{"formula": "TiW", "sg": "R3, #146", "case": "Ta substituting for W (TaW) (12-fold site), 1 of 16 replaced", "xc": "HSE12s", "density of states within about 0.4 eV of the Fermi energy [states/eV per atom]": 0.654}
{"formula": "Ru6IrAg", "sg": "P4/mmm", "xc": "HSE06", "density of states within about 0.4 eV of the Fermi energy [states/eV per atom]": 0.892}
{"formula": "Si₂CN₄", "sg": "Aea2, #41", "case": "Ni substituting for Si (NiSi), 12.5% Ni doping", "xc": "PBEsol+DMFT", "long-time d-shell moment in the paramagnet (maximum over sites) [Bohr magnetons]": 1.412, "largest equal-time local magnetic moment of any d shell [Bohr magnetons]": 1.761}
{"formula": "Ti₅Pt₅Ge₃Si₂", "sg": "R3m, #160", "case": "Au substituting for Pt (AuPt) (site 2 of 5), 20% Au doping", "xc": "TASK", "calculated widest gap in the density of states around EF [eV]": 0.737, "calculated occupied-unoccupied gap [eV]": 0.000}
{"formula": "Zr2N2O", "sg": "I4/mmm", "xc": "HSE06", "volume [Å3/atom]": 17.6}
{"formula": "SrZnBiSb", "sg": "I4/mmm, #139", "case": "(100) facet, 6.7 Å thick film", "xc": "HISS+SOC", "calculated Eg [eV]": 0.00}
{"formula": "wurtzite CdS", "sg": "P6₃mc, #186", "case": "Ge substituting for S (GeS), 1 of 24 replaced", "xc": "LDA", "net μ_spin per cell [Bohr magnetons]": 2, "largest local magnetic moment (spin contribution) [Bohr magnetons]": 1.040}
{"formula": "Tl₂WBr₆", "sg": "I4/m, #87", "case": "(101) facet, 11.7 Å thick film", "xc": "BEEF-vdW", "density of states within about 0.2 eV of the Fermi energy [states/eV per atom]": 1.276}
{"formula": "BaYMnS₄", "sg": "P2₁/m, #11", "case": "K substituting for Ba (KBa), 1 of 4 replaced", "xc": "PBEsol", "ΔE_sub [eV]": 2.34}
{"formula": "Sr₂Zn₆In", "sg": "P3̄m1, #164", "xc": "r2SCAN", "unit cell dimension a [Å]": 5.987, "unit-cell parameter c [Å]": 6.116, "density [g/cc]": 5.968, "average distance from each atom to its closest neighbor [Å]": 2.767, "mean Sr–neighbor distance (18 nearest neighbors) [Å]": 3.477}
{"formula": "Ir₂RhAl₈", "sg": "Immm, #71", "case": "(001) facet, 5.7 Å thick film", "xc": "PBEsol", "density of states within about 0.2 eV of the Fermi energy [states/eV per atom]": 0.361}
{"formula": "TiTaSb", "sg": "I4/mmm, #139", "case": "(001) facet, 14.3 Å thick film", "xc": "r2SCAN", "γ_surf [J/m^2]": 0.82}
{"formula": "MgRh₆SiAs₃", "sg": "P6̄m2, #187", "case": "neutral antisite Mg on the As sublattice (MgAs), supercell of 33 atoms", "xc": "HSE06", "density of states within about 0.4 eV of the Fermi energy [states/eV per atom]": 0.304}
{"formula": "Ge₂TeS₂", "sg": "Cc, #9", "case": "Sn substituting for Ge (SnGe) (4-fold site), 1 of 12 replaced", "xc": "r2SCAN", "ΔE_sub [eV]": -0.14}
{"formula": "MgGeO₃", "sg": "Cm, #8", "xc": "PBEsol", "density [g/cc]": 4.448, "average distance from each atom to its closest neighbor [Å]": 1.831, "unit cell dimension a [Å]": 12.45, "b [Å]": 2.977, "unit-cell parameter c [Å]": 6.019, "angle between the a and c axes of the conventional cell [deg]": 104.0, "experimental value": "MgGeO3 (ilmenite, R-3): density 4.97 g/cm³"}
{"formula": "In₅NP₂Sb₂", "sg": "R3m, #160", "case": "(112̄0) facet, 6.3 Å thick film", "xc": "rev-vdW-DF2", "remark": "doubtful: it includes the strain energy of another functional's geometry", "γ_surf [J/m^2]": 0.46}
{"formula": "In₂Sn₅", "sg": "Immm, #71", "xc": "PBEsol", "unit cell dimension a [Å]": 3.357, "b [Å]": 4.600, "unit-cell parameter c [Å]": 24.25, "density [g/cc]": 7.303, "average distance from each atom to its closest neighbor [Å]": 3.164, "separation of the closest pair of atoms [Å]": 3.082}
{"formula": "TiNi2Al", "sg": "Fm-3m", "case": "(110) surface, 6.2 Å film", "xc": "PBEsol", "γ_surf [J/m^2]": 2.02}
{"formula": "VCo₂Pt", "sg": "P4/mmm, #123", "case": "Cu substituting for Co (Cu_Co), 1 of 16 replaced", "xc": "r2SCAN", "remark": "doubtful", "ΔE_sub [eV]": 0.42}
{"formula": "InGa₃Al₂N₆", "sg": "P31m, #157", "xc": "PBEsol", "bulk elastic modulus [GPa]": 183}
{"formula": "Ag₂MoBr₆", "sg": "R3̄, #148", "case": "two-dimensional (2D) nanosheet, 1L", "xc": "HSE06", "remark": "doubtful", "calculated Eg [eV]": 0.46}
{"formula": "W2Mo", "sg": "C2/m", "case": "Ta substituting for W (next to 6 Mo and 2 W), 1 in 16", "xc": "SevenNet-0 (machine-learned potential)", "ΔE_sub [eV]": -0.60}
{"formula": "Ba₃MoO₆", "sg": "R3̄, #148", "case": "W substituting for Mo (WMo) (site 2 of 2), 1 of 4 replaced", "xc": "HSE06", "calculated widest gap in the density of states around EF [eV]": 3.858, "calculated occupied-unoccupied gap [eV]": 3.858}
{"formula": "In₂ZrI₆", "sg": "R3̄, #148", "xc": "r2SCAN", "remark": "doubtful", "hole effective mass mh* harmonically averaged over directions [m_0]": 0.703}